First-principles data

| formula | system | theory | remark | result |
|---|---|---|---|---|
| hydrogenated amorphous silicon carbon nitride (SiCN:H) with 21 at.% H (model composition Si46N32C26H28) | one He atom | transition-state theory on rev-vdW-DF2 on r2SCAN+rVV10 geometries | not checked against measurements; the glass is a bond-switching model; uncertain by an order of magnitude or more; a real film may be far more permeable | log10 of the permeability in mol/(m s Pa) (dilute gas, 25 °C, median over 5 cells) -25.5; log10 of the permeability in mol/(m s Pa) (dilute gas, 200 °C, median over 5 cells) -21.0; log10 of the permeability in mol/(m s Pa) (dilute gas, 400 °C, median over 5 cells) -18.7 |
| isolated neutral V–Ir atom pair | zero of energy at infinitely separated atoms, lowest electronic state obtained | scalar-relativistic MP2 | not checked against measurements; lacks spin-orbit coupling, which matters here; less sure, as one determinant describes the pair poorly; far from CCSD(T), as second order isn't enough | interaction energy (1.8 Å apart) -6.051 eV |
| CH2C* + O* → CHC* + OH* on W(110) | - | rev-vdW-DF2 | not checked against measurements | reaction energy (each species adsorbed separately) 0.17 eV |
| the transition state of the gas-phase oxidative addition Ru(cod)(CO)2 + H2 → RuH2(cod)(CO)2 | singlet path, step 2 of 2; cod: 1,5-cyclooctadiene | ωB97X-D3(BJ) | - | magnitude of the imaginary frequency 459 cm-1; total Hirshfeld charge on the first reactant's atoms 0.06 e |